Simulation summary

Si(111) covered by TiSi, with Pd segregation / r²SCAN / interface energy: 1.04 J/m²